Simulation summary

β-Si3N4(0001) with 6.0 OH and 6.0 NH per nm², reaction O-[C3H9Si]* + Ru(EtCp)2 → O-Ru(EtCp)* + [C3H9Si]EtCp (Ru(EtCp)2 = bis(ethylcyclopentadienyl)ruthenium) at a full inhibitor layer of (dimethylamino)trimethylsilane (bound by SiMe3(NMe2) + H* → SiC3H9* + C2H7N; 2.0 per nm²), 1.50 nm² cell, gas at 10 Pa by transition-state theory on HSE06-D3(BJ)//r2SCAN+rVV10 (remark: not checked against measurements; from a constrained structure, not a true saddle; the final products' energy is unknown; the slab has a lower form; with estimated vibrations) → log10(r<sub>net</sub> / s⁻¹) per site at 150 °C, competing reactions neglected -59.8, log10(r<sub>net</sub> / s⁻¹) per site at 250 °C, competing reactions neglected -48.6, log10(r<sub>net</sub> / s⁻¹) per site at 350 °C, competing reactions neglected -41.0